{"compound": "CsTlClBr", "space_group": "P4mm", "system": "Cd on the Tl site (CdTl), 1 out of 8", "method": "GGA-PBE", "total magnetization of the cell [μB]": 1, "maximum atom-resolved spin moment [μB]": 0.225}